Simulation summary

SnSi3C (R3m), neutral Si vacancy (site 1 of 6), 40-atom cell / LDA / density of states within about 0.4 eV of the Fermi level: 0.179 states/eV per atom
dichlorodioxomolybdenum(VI) (Pmc2₁), two-dimensional crystal, 2 layers / LDA / electron affinity: 6.06 eV
Fe₇Pt (Im3̄m), neutral interstitial N atom, 32-atom cell, Pt-rich / PET-OMat-S (machine-learned potential) / defect formation energy: 0.07 eV
CsGaBiH (P3m1) / r²SCAN / shear modulus (Hill average): 13.77 GPa / Young's modulus (Hill average): 34.53 GPa / elastic constant C11: 55.01 GPa / elastic constant C12: 16.79 GPa / elastic constant C13: 11.93 GPa / elastic constant C33: 29.94 GPa
Pt₂AgTe₃(0001) slab (P3̄m1), 15.5 Å film / HSE06 / ionization energy: 4.90 eV
SrCuIn3 (I4mm), La substituting for Sr, 1 in 5 / r²SCAN / substitution energy: -0.47 eV
CoCuSnBi (P3m1), neutral Cu vacancy, 36-atom cell, from the pure elements / r²SCAN / defect formation energy: 0.35 eV
CoNi₅Si₆ (Pmm2), neutral Si antisite on the Ni site (site 2 of 5), 48-atom cell, from the pure elements / r2SCAN-L (remark: doubtful: it includes the strain energy of another functional's geometry) / defect formation energy: 3.46 eV
MnCoB₂ (Pmc2₁) / PBEsol+DMFT / largest lasting moment of a d shell in the paramagnet: 1.082 μB / largest instantaneous moment of a d shell: 2.174 μB
copper antimony disulphide (P1̄), neutral Sb vacancy, 32-atom cell, from the pure elements / HSE06 (remark: doubtful: it includes the strain energy of another functional's geometry) / defect formation energy: 2.76 eV
YMnSiN(100) slab (P4/nmm), 5.4 Å film / PBEsol / density of states within about 0.2 eV of the Fermi level: 0.619 states/eV per atom / spin polarisation near the Fermi level: -5.74 % / largest spin moment on one atom: 2.421 μB
CsK₂ScP₂O₈ (P3̄m1), neutral K vacancy, 28-atom cell / HSE06 / calculated widest gap near the Fermi level: 5.607 eV / calculated gap between filled and empty levels: 0.053 eV / net spin moment of the cell: 1 μB / largest spin moment on one atom: 0.267 μB
ordered YZn₂Ga₀.₅Al₁.₅ (P4̄m2), Sn dopant on a Ga site, 1 in 4 / PBEsol / density of states within about 0.4 eV of the Fermi level: 0.231 states/eV per atom
rhodium bromide, S dopant on a Br site in a sheet, 1 in 24 / PBEsol / electron affinity: 5.34 eV
BGO (bismuth orthogermanate), Ti dopant on a Bi site, 1 in 8 / r2SCAN+D3(BJ)-ATM / net spin moment of the cell: 1 μB / largest spin moment on one atom: 0.699 μB
orthorhombic nickel monogermanide(010) slab, 3.4 Å film / r²SCAN / density of states within about 0.4 eV of the Fermi level: 0.681 states/eV per atom
Hf₅ZrRu₆(010) slab (Cmmm), 13.6 Å film / optB88-vdW / density of states within about 0.2 eV of the Fermi level: 0.537 states/eV per atom
VNi5, (110) film, about 9 Å thick ({311} on the underlying cubic axes), with Cu for the outermost Ni / r²SCAN / density of states within about 0.2 eV of the Fermi level: 0.796 states/eV per atom
LaNi₃GaB (P3̄1m), neutral Ga antisite on the B site, 36-atom cell, from the pure elements / PBEsol / defect formation energy: 1.29 eV
CoGaGe (F4̄3m) / WC / density of states within about 0.2 eV of the Fermi level: 0.650 states/eV per atom / mean Fermi velocity: 5.879 10⁵ m/s
CaHfN₂ (R3̄m) / SevenNet-0 (machine-learned potential) / bulk modulus: 137 GPa
TlCdSbBr6 (P312) / rev-vdW-DF2 / hole mass (harmonic mean over directions): 1.899 m_e
KIrS₂, (112̄0) thin film, about 11 Å thick (on the ordered crystal's own axes) / HSE06 / ionization energy: 3.94 eV
ordered Hf₀.₆Ti₀.₄S₀.₈Se₁.₂, neutral S vacancy (site 2 of 4) in a sheet, 30-atom cell / PBEsol / work function: 5.06 eV
YZnPS, Se dopant on a S site in a sheet, 1 in 8 / PBEsol / ionization energy: 6.22 eV
BaCF(010) slab (C2/m), 8.7 Å film / r²SCAN / calculated band gap: 3.33 eV
CrMnCoSi(110) slab (F4̄3m), 4.0 Å film / HSE06 / net moment: 2.29 μB/atom
ordered Ta₀.₇₅Nb₀.₂₅NO (Cm) / PBEsol (remark: doubtful) / hole mass (harmonic mean over directions): 1.089 m_e
TaMo₃C₂N₂ (P6̄m2) / TM / density of states within about 0.2 eV of the Fermi level: 0.250 states/eV per atom
Mo₄C₃ (R3m) / PBEsol / elastic constant C33: 519.9 GPa / elastic constant C44: 106.9 GPa / Poisson's ratio (Hill average): 0.323 / longitudinal speed of sound in a polycrystal: 7.392 km/s / transverse speed of sound in a polycrystal: 3.783 km/s / elastic Debye temperature: 567.4 K
Ti₇Fe₄Co₂ (C2/m) / SevenNet-0 (machine-learned potential) / shear modulus (Hill average): 30.72 GPa / Young's modulus (Hill average): 85.52 GPa / highest zone-centre vibration of the computed cell: 293.9 cm⁻¹ / energy of mixing from Ti7Co6 and Ti7Fe6 in the R-3m structure: -9.493 meV/atom / Poisson's ratio (Hill average): 0.392 / longitudinal speed of sound in a polycrystal: 5.186 km/s
Cs5Hg19 (I4/m), In substituting for Hg (4-fold site), 1 in 19 / PBEsol / density of states within about 0.4 eV of the Fermi level: 0.430 states/eV per atom